Calculated properties

C occupying one Si site near the interface between (1-100)-oriented 4H-SiC and its SiO₂ overlayer (4H-SiC side of interface 2, 0.3 Å deep, C_3O_1 site) was studied in hybrid DFT (HSE06) (remark: one site in one model; this method missed its lab check), where its spacing of the (q/q−1) and (q+1/q) charge transition levels, U_eff = ε(q/q−1) − ε(q+1/q), at q = 0 equals 3.41 eV and its spacing of the (q/q−1) and (q+1/q) charge transition levels, U_eff = ε(q/q−1) − ε(q+1/q), at q = -1 equals -0.11 eV.